Q: What does PBEsol give for a Rh$_\text{Ta}$ center in orthorhombic LaTaO$_{4}$ (x_Rh = 25%)?
A: The computed gap between filled and empty levels is 0.210 eV.